According to r2SCAN+rVV10//rev-vdW-DF2, the H-elimination step cyclo[C(CHC)CHCCHCHCH]* → cyclo[C(CHC)CCCHCHCH]* + H* on an Ru(0001) slab (remark: the same calculation in rev-vdW-DF2 missed its lab check) has a transition-state energy relative to the adsorbed reactant of 0.91 eV.
According to ωB97M-V//ωB97X-D3(BJ), the gas-phase dissociative ionization e⁻ + SbH2I → SbHI + H⁺ + 2 e⁻ (remark: not checked against measurements) has a thermochemical onset at 0 K of 16.10 eV.
At the rev-vdW-DF2 level, the surface reaction CH3CH(CH)NC(CH3)NCH(CH2)CH3(ads) + O(ads) → CH3CH(CH)NC(CH3)NCH(CH)CH3(ads) + OH(ads) on Co(0001) (remark: not checked against measurements) shows a reaction energy with each species adsorbed separately of 0.11 eV.
According to RPBE//r2SCAN+rVV10, the reaction Ga* + 3 HCl(g) + PMe3(g) → Ga vacancy holding 3 H + GaCl3(PMe3)(g) at a top Ga atom (originally bonded to 3 O) on bare β-Ga2O3(010) (1.37 nm² cell) (remark: not checked against measurements; the surface is metastable, as it has a lower form) has an overall reaction energy, normalized per atom removed of -5.10 eV.
At the harmonic transition-state theory on r2SCAN+rVV10//rev-vdW-DF2 level, the elementary step Al(C2H5)I* + * → Al(C2H5)* + I* on Al3Ti(110) with Al termination (remark: the same calculation in rev-vdW-DF2 missed its lab check on barriers) shows a log₁₀ of the forward rate constant k_f (s⁻¹) at 200 °C of 11.7, a log₁₀ of the forward rate constant k_f (s⁻¹) at 300 °C of 11.8, a log₁₀ of the forward rate constant k_f (s⁻¹) at 400 °C of 11.9 and a log10(k_rev/s⁻¹) at 300 °C, per site at unit coverages of 12.4.
At the LAK on r2SCAN geometries level, a Ga atom (bonded to 4 O; 2.97 Å from the defect) at interstitial H (charge -1; as a hydroxyl; nearest metals In at 2.5 Å, In at 2.6 Å, In at 2.8 Å, Zn at 2.8 Å and Ga at 3.0 Å) in amorphous oxide with a metal composition of In:Ga:Zn = 1:1:2 (remark: such values missed their lab check; a learned potential made the glass; metals trap two of the electrons, and in HSE06 such forms are almost never as stable as charge +1; includes a lasting rearrangement of the glass) shows a ⁷¹Ga C_Q of -8.3 MHz.
At the GGA-PBEsol level, TiO2:Ga (rutile, 2 Ga_Ti + 1 V_O in 8 f.u.) (lowest-energy configuration found, (110) film under 0% biaxial strain, space group P1, ideal rutile axes with a ≤ b) (remark: the same calculation in PBEsol on the r2SCAN+rVV10 structure missed its lab check; for one orientation of the dopants) shows an optical relative permittivity parallel to a of 5.97, a b-axis optical permittivity of 6.06 and a high-frequency dielectric constant along c of 6.95.
According to r2SCAN+rVV10, the etch step F2(g) → F (on a further Si) + F (on the site's own Si), with the surface's Si-Si (the named bond) parted (the first reaction of F2 near the Si-Si back bond of (*O)(*Si)(*SiH)SiH; O inserted in one of its back bonds) on Si(100)-(2×1), with one H on each dimer atom (1.18 nm² cell) has a dipole change Δμ per cell along the outward surface normal (adsorbed-product state minus starting surface) of -0.13 e Å.
According to r2SCAN-D4//PBE0-D3(BJ), the gas-phase reaction SnH3(NEtMe) → SnH2(NEtMe) + H has a bond-breaking enthalpy at 298 K of 275.7 kJ mol⁻¹.
According to HSE06 (partly with r2SCAN force constants) + T-matrix and Boltzmann transport, interstitial As in diamond-cubic Ge [Fd-3m] (charge -1, no free-carrier scattering, 1e20 defects/cm³, 300 K, relaxation-time approximation) (remark: the same calculation in r2SCAN missed its lab check on dopants that give free carriers; from a small supercell, whose images affect the defect strongly) has a ν at 50% cumulative κ_L of 0.86 THz and a phonon MFP at 50% thermal conductivity accumulation of 1400 nm.
According to a mean-field microkinetic model on RPBE//rev-vdW-DF2 (worse than guessing on published processes), Mo deposition on the Mo(321) surface by thermal ALD with MoH2Cp2/O2/H2 cycles (doses: 10 Pa for 2 s then 100 Pa for 10 s then 100 Pa for 10 s, with 5 s purges) (remark: this model missed its lab check; every site acts as a step edge in the model; the precursor already loosens a ligand as it lands; the model has no sink for the precursor's carbon, so any that stays limits growth; saturation is unsure, as dense layers rebuild the surface; no growth of Mo, with solid Mo4O11 favoured; that may be false, as this functional puts deposition too far uphill) has a net Mo loading per cycle at T = 100 °C of 0.00 atoms/nm² and a net Mo loading per cycle at T = 200 °C of 0.00 atoms/nm².
According to scalar-relativistic MP2, an isolated neutral Ag–Sb atom pair (lowest state found, classical two-body scattering using the repulsive portion of V(R), COM collision energy) (remark: not checked against measurements) has a transport cross section at 100 eV of 5.37 Å², a transport cross section at 300 eV of 3.54 Å² and a transport cross section at 1000 eV of 1.99 Å².
At the PBE0-D3(BJ)//ωB97X-D3(BJ) level, the gas-phase dissociative electron attachment e⁻ + PCl2(NHtBu) → PCl2⁻ + NHtBu (remark: not checked against measurements) shows a thermochemical onset at 0 K of 1.71 eV.
According to r2SCAN+rVV10, a vacuum-separated Hf0.5Zr0.5O2 (101) slab containing 8 cation planes and constructed from the non-centrosymmetric orthorhombic structure (space group Pca2_1) (polar axis c, Hf and Zr in alternate planes, at -3% biaxial strain, with 1 × (OH⁻ added on the positive face and H⁺ added on the negative face) per 35 Å² cell) (remark: not checked against measurements) has a separation of cation layers 1 and 2 (layer 1 at the face with positive polarization charge) of 1.723 Å, a separation of cation layers 2 and 3 (layer 1 at the face with positive polarization charge) of 1.845 Å, a separation of cation layers 3 and 4 (layer 1 at the face with positive polarization charge) of 1.870 Å, a separation of cation layers 4 and 5 (layer 1 at the face with positive polarization charge) of 1.869 Å, a separation of cation layers 5 and 6 (layer 1 at the face with positive polarization charge) of 1.843 Å and a separation of cation layers 6 and 7 (layer 1 at the face with positive polarization charge) of 1.941 Å.
At the r²SCAN level, the Mo_Cu-O_i pair in copper [Fm-3m] (separated by 1.91 Å, 4 host atoms adjacent to both, 5 Cu around O, 108-site supercell) (remark: not checked against measurements) shows an E_bind (> 0 attractive, < 0 repulsive) of 0.687 eV.
At the ωB97M-V//ωB97X-D3(BJ) level, the gas-phase dissociative ionization e⁻ + SiMeCl2 → SiCl2 + CH3⁺ + 2 e⁻ (remark: not checked against measurements) shows a thermochemical onset at 0 K of 11.64 eV.
At the RPBE level, diffusion of the Ga_{Nb}-V_{Nb} complex in niobium [Im-3m] (path: the lowest for long-range travel) (remark: an unconfirmed saddle; the same calculation in PBEsol missed its lab check) shows a ΔV_m (> 0 if the migration barrier rises under compression) of 2.1 Å³, a strain derivative of the migration barrier for biaxial strain in the (110) plane (tensile positive), minimum over orientations of -44 meV/%, a strain derivative of the migration barrier for biaxial strain in the (110) plane (tensile positive), maximum over orientations of 22 meV/% and a strain sensitivity of the diffusion (migration) barrier, ∂E_m/∂ε, uniaxial stress along [100], tension positive of -6 meV/%.
At the ωB97M(2)//PBE0-D3(BJ) level, the gas-phase reaction La(OiPr)3 → La(OH)(OiPr)2 + propene (remark: not checked against measurements) shows a reaction enthalpy at 298 K of 66.8 kJ mol⁻¹.
According to LAK on r2SCAN geometries, an O atom (bonded to 2 In and 1 Ga; 3.69 Å from the defect) at interstitial H (charge -1; as a hydroxyl; nearest metals Zn at 2.4 Å, Ga at 2.4 Å, Ga at 2.8 Å, Ga at 3.4 Å and Ga at 3.6 Å) in amorphous InGaZnO4 (cooled at 270 K/ps) (remark: such values missed their lab check; a learned potential made the glass; metals trap two of the electrons, and in HSE06 such forms are almost never as stable as charge +1; includes a lasting rearrangement of the glass; the sign means little, as η is near 1) has an oxygen-17 quadrupolar coupling C_Q of -4.38 MHz.
At the r2SCAN+rVV10 level, an O atom (bonded to C and Al, and to Si of the surface) of intact adsorbed AlMe2(OiPr) on CH3-terminated amorphous SiO2 (4.1 Si-CH3 nm⁻²) (adsorbed at an areal density of 0.69/nm²) (remark: one small patch, and a learned potential made the glass) shows a bonded O–C distance of 1.47 Å, a bonded O–Al distance of 1.85 Å, an adsorbate–surface O–Si bond length of 1.76 Å and a vertical offset Δz from the highest non-H atom of the pre-adsorption surface of -2.1 Å.
At the r2SCAN on r2SCAN+rVV10 geometries level, a C atom (bonded to 2 H and 2 C; one of 2 alike) of intact adsorbed butanal on NH2/NH-terminated a-Si3N4 (4.3 NH2 nm⁻², 4.3 NH nm⁻²) (adsorbed at an areal density of 0.86/nm²) (remark: one small patch, and a learned potential made the glass; the surface is metastable, as it has a lower form; at best metastable, as a reacted form is lower) shows a Bader effective charge of carbon in the ground state of 0.04 e, a q_Bader(C) with the core hole (hole charge included) of -1.08 e, a Bader electron gain ΔN of the adsorbate in response to core ionization (overestimates the transferred charge) of 0.17 and an initial-state ΔBE(C 1s) range across like atoms (max − min) of 0.07 eV.
At the transition-state theory with Eckart tunneling on PBE0-D3(BJ)//ωB97X-D3(BJ) level, the vapor-phase conversion of Rh(CH2CHCH2)(CO)2 into Rh(CH2CHCH2)(C2H5)I(CO)2 via CH3CH2I oxidative addition (remark: the same calculation in ωB97M-V missed its lab check on rates; may be far slower at low pressure; backside and radical paths weren't searched) shows a log₁₀[k_∞(100 °C)/(cm³ molec⁻¹ s⁻¹)] of -34.6, a log₁₀[k_∞(200 °C)/(cm³ molec⁻¹ s⁻¹)] of -30.5, a log₁₀[k_∞(300 °C)/(cm³ molec⁻¹ s⁻¹)] of -27.8 and a log₁₀[k_∞(400 °C)/(cm³ molec⁻¹ s⁻¹)] of -25.9.
At the r²SCAN level, an oxygen-site vacancy (VO) in monoclinic hafnium oxide (charge state +2, at the O site coordinated by 3 Hf at 2.04–2.14 Å) (remark: such values missed their lab check) shows an initial-state chemical shift of the oxygen 1s binding energy for one atom 4.2 Å from the centre of the defect, referenced to the perfect lattice of 0.61 eV and an initial-state chemical shift of the oxygen 1s binding energy for one atom 4.3 Å from the centre of the defect, referenced to the perfect lattice of 0.78 eV.
According to scalar-relativistic CCSD(T), an isolated pair of neutral B and Ni atoms (lowest electronic state found, classical scattering by the repulsive part of the potential, by centre-of-mass energy) (remark: not checked against measurements) has a transport cross section at 100 eV of 1.71 Å², a transport cross section at 300 eV of 0.995 Å², a transport cross section at 1000 eV of 0.445 Å² and a transport cross section at 3000 eV of 0.180 Å².